{"compound": "C10Br22", "space_group": "P-1", "system": "under biaxial strain of -1.6% in the (100) plane", "method": "r²SCAN+D3(BJ)", "volume [Å³/atom]": 24.6}
{"compound": "FeY6O12", "space_group": "R-3", "method": "r²SCAN", "volume [Å³/atom]": 13.1}